Simulation summary

ordered CdSe0.75Te0.25 [P3m1, trigonal], substitutional indium impurity at the cadmium site (InCd) (site 2 of 4), 1 out of 16 by PBEsol -> substitutional energy 0.7 eV